Computed values

compound & theory & remark & result & measured \\
\hline
ZnTe(100) on top of InAs(100), lattice match 3 & r²SCAN+rVV10 with dielectric-dependent hybrid r²SCAN band edges & - & barrier height for holes going from ZnTe to InAs 0.02 eV & - \\
PbS(110) on top of K$_{3}$AuO(110) & r²SCAN+rVV10 with HSE06 band edges & this method missed its lab check & barrier height for holes going from PbS to K$_{3}$AuO 0.17 eV; barrier height for electrons going from K$_{3}$AuO to PbS -0.94 eV & - \\
InAs(100) on top of AlSb(100), lattice match 2 & hybrid DFT (HSE06) & - & barrier height for holes going from InAs to AlSb -0.19 eV & the interface of AlSb with InAs: valence band offset = 0.13 eV (AlSb's edge is the higher, (001) face) \\
MgGeP$_{2}$(001) on top of ZnGeAs$_{2}$(100) & r²SCAN+rVV10 & not checked against measurements & barrier height for holes going from MgGeP$_{2}$ to ZnGeAs$_{2}$ -0.63 eV; barrier height for electrons going from ZnGeAs$_{2}$ to MgGeP$_{2}$ 0.46 eV & - \\
V$_{2}$MoO$_{8}$(010) on top of cubic PbTiO$_{3}$(110) & r²SCAN+rVV10 with HSE06 band edges & this method missed its lab check & barrier height for holes going from V$_{2}$MoO$_{8}$ to PbTiO$_{3}$ -0.62 eV; barrier height for electrons going from PbTiO$_{3}$ to V$_{2}$MoO$_{8}$ -1.36 eV & - \\
NaYS$_{2}$(0001) on top of rhombohedral GeTe(11-20) & r²SCAN+rVV10 with HSE06 band edges & this method missed its lab check & barrier height for holes going from NaYS$_{2}$ to GeTe 0.03 eV & - \\
Bi$_{2}$Te$_{2}$Se(0001) on top of hexagonal MoTe$_{2}$(0001) & r²SCAN+rVV10 with HSE06 band edges & this method missed its lab check & barrier height for holes going from Bi$_{2}$Te$_{2}$Se to MoTe$_{2}$ -0.09 eV; barrier height for electrons going from MoTe$_{2}$ to Bi$_{2}$Te$_{2}$Se -1.05 eV & - \\
Pm-3m Sr3BiN(100) on I41/a AgTcO4(001) & r²SCAN+rVV10 with HSE06 band edges & this method missed its lab check & barrier height for holes going from Sr$_{3}$BiN to AgTcO$_{4}$ 2.52 eV; barrier height for electrons going from AgTcO$_{4}$ to Sr$_{3}$BiN 0.59 eV & - \\
BiSe$_{2}$(10-1) on top of Ba$_{2}$PbO$_{4}$(001) & r²SCAN+rVV10 with HSE06 band edges & - & barrier height for holes going from BiSe$_{2}$ to Ba$_{2}$PbO$_{4}$ 1.56 eV; barrier height for electrons going from Ba$_{2}$PbO$_{4}$ to BiSe$_{2}$ -0.16 eV & - \\
ZnAs(010) on top of MgF$_{2}$(100) & r²SCAN+rVV10 with HSE06 band edges & - & barrier height for holes going from ZnAs to MgF$_{2}$ 6.47 eV; barrier height for electrons going from MgF$_{2}$ to ZnAs -2.25 eV & - \\
Bi$_{2}$OS$_{2}$(001) on top of CdF$_{2}$(110) & r²SCAN+rVV10 with HSE06 band edges & - & barrier height for holes going from Bi$_{2}$OS$_{2}$ to CdF$_{2}$ 3.41 eV; barrier height for electrons going from CdF$_{2}$ to Bi$_{2}$OS$_{2}$ -1.15 eV & - \\
GaSb(100) on top of ZnSnSb$_{2}$(100), lattice match 3 & r²SCAN+rVV10 & not checked against measurements & barrier height for holes going from GaSb to ZnSnSb$_{2}$ -0.09 eV; barrier height for electrons going from ZnSnSb$_{2}$ to GaSb 0.15 eV & - \\
F-43m ZnSe(111)A on P-3m1 La2O3(0001) & r²SCAN+rVV10 with HSE06 band edges & - & barrier height for holes going from ZnSe to La$_{2}$O$_{3}$ 2.04 eV; barrier height for electrons going from La$_{2}$O$_{3}$ to ZnSe -0.89 eV & - \\
I-42d ZnSnP2(101) on I-42d CuAlSe2(101), fit 2 & r²SCAN+rVV10 & this method missed its lab check & barrier height for holes going from ZnSnP$_{2}$ to CuAlSe$_{2}$ 0.07 eV; barrier height for electrons going from CuAlSe$_{2}$ to ZnSnP$_{2}$ -0.16 eV & - \\
Pb$_{2}$ZrTiO$_{6}$(110) [perovskite (100)] on top of KMgF$_{3}$(100) & r²SCAN+rVV10 with HSE06 band edges & - & barrier height for holes going from Pb$_{2}$ZrTiO$_{6}$ to KMgF$_{3}$ 3.77 eV; barrier height for electrons going from KMgF$_{3}$ to Pb$_{2}$ZrTiO$_{6}$ -2.92 eV & - \\
ScN(100) on top of SiC(110) (F-43m) & r²SCAN+rVV10 with dielectric-dependent hybrid r²SCAN band edges & this method missed its lab check & barrier height for holes going from ScN to SiC 0.66 eV & - \\